Within HSE12s, a neutral vacant tantalum site (Va$_\text{Ta}$) (next to 8 Rh and 4 Ta) in tetragonal Ta$_3$IrRh$_2$ (P4/mmm) (24-atom simulation cell) is found to have a density of states within about 0.4 eV of the Fermi level of 0.587 states/eV per atom.
Within DFT (PBEsol), the (110) surface of MnCo3Ga4 (P4/mmm) (9.9 Å film) is found to have a work function of 4.85 eV.
Within r2SCAN meta-GGA, the (11-20) surface of CoCu5Al (R3m) (6.4 Å film) is found to have a work function of 4.37 eV.
Within SevenNet-l3i5 (machine-learned potential), Ga substituting for Al (next to 12 Ti) in Ti8Al3 (C2/m) (1 in 9) is found to have a substitution energy of -0.25 eV.
The (110) facet of tetragonal Sc$_2$FeIn (P4/mmm) (film thickness 4.5 Å) was studied in TASK, where its work function equals 2.85 eV.
Within SG4, TiTaSi (I4/mmm) is found to have a density of states within about 0.4 eV of the Fermi level of 0.589 states/eV per atom.
In substituting for Cd (site 2 of 5) in Cd5ZnS3Te3 (Cm) (1 in 15) was studied in HSE06 hybrid DFT, where its calculated widest gap near the Fermi level equals 1.106 eV and its calculated gap between filled and empty levels equals 0.000 eV.
The (100) facet of tetragonal RuAl$_3$ (P4$_2$/mnm) (film thickness 9.7 Å) was studied in DFT (PBEsol), where its surface energy equals 2.27 J/m².
Within PET-OMat-S (machine-learned potential), the (11-20) facet of rhombohedral lead hafnate (PbHfO$_3$) (R-3) (film thickness 11.3 Å) is found to have a surface energy of 0.70 J/m².
Ga substituting for In (site 1 of 2) in HgIn2Se2Te2 (C2) (1 in 10) was studied in r2SCAN meta-GGA, where its lattice constant a equals 8.593 Å, its lattice constant b equals 11.96 Å, its lattice constant c equals 6.153 Å, its mean distance from the doped site to its 4 nearest neighbours equals 2.543 Å and its change in volume per atom equals -1.219 %.
monoclinic K$_6$H$_4$ClF (C2/m) was studied in HSE06 hybrid DFT, where its density equals 1.697 g/cm³, its mean distance to the nearest neighbour equals 2.816 Å, its lattice constant a equals 21.08 Å, its lattice constant b equals 4.065 Å, its lattice constant c equals 7.106 Å and its β of the conventional cell equals 109.5 °.
A neutral vacant yttrium site (Va$_\text{Y}$) (site 2 of 2) in monoclinic Y$_3$Cu$_4$Si$_2$ (C2/m) (27-atom simulation cell) was studied in HSE06 hybrid DFT, where its density of states within about 0.4 eV of the Fermi level equals 0.337 states/eV per atom.
orthorhombic Sc$_6$Zn$_2$Cd$_3$Si (Amm2) was studied in DFT-LDA (remark: doubtful: it includes the strain energy of another functional's geometry), where its energy of mixing from Sc6Zn5Si and Sc6Cd5Si in the Cmmm structure equals 22.74 meV/atom.
Within HSE06 hybrid DFT, a (010) slab of MnCO3 (P2/c, No. 13) (14.3 Å thick layer) (remark: not the ground state) is found to have a mean distance to the nearest neighbour of 1.451 Å, a distance between the film's outermost nuclei of 12.94 Å and a shortest distance between two atoms of 1.269 Å.
Within DFT (PBEsol), neutral antisite copper on the gallium sublattice (Cu$_\text{Ga}$) in tetragonal Cu$_9$ZnGa$_2$ (P4/mmm) (48-atom simulation cell) is found to have a density of states within about 0.4 eV of the Fermi level of 0.297 states/eV per atom.
Within HSE06 hybrid DFT, the (11-20) facet of trigonal Ca$_3$STe$_2$ (P-3m1) (film thickness 8.6 Å) is found to have a surface energy of 0.63 J/m².